[r²SCAN shifted to the HSE06 gap] NdGeBO5 in P21/c: refractive index at 589 nm (along b) = 1.80, refractive index at 589 nm (nearly perpendicular to the bc plane) = 1.81, refractive index at 589 nm (at 6° from c) = 1.82
[r²SCAN+U] Sr2VO4 in Pna21: electron density of states mass = 7.5 m_e, effective density of conduction states at 300 K = 5.2e+20 per cm³, distance to the next conduction band of its spin = 0.00 eV, hole density of states mass = 21 m_e, effective density of valence states at 300 K = 2.5e+21 per cm³, distance to the next valence band of its spin = 0.00 eV
[DFT (r2SCAN)] Sn4Au3NiLa2 in P-4m2, No. 115: mean Bader basin volume (La) = 24.1 Å³, mean Bader basin volume (Ni) = 17.4 Å³, mean Bader basin volume (Au) = 26.3 Å³, mean Bader basin volume (Sn) = 22.8 Å³
[r²SCAN shifted to the HSE06 gap] PbAsO2Cl in P2_12_12_1, No. 19: refractive index at 589 nm (along a) = 2.13, refractive index at 589 nm (along b) = 2.16, refractive index at 589 nm (along c) = 2.12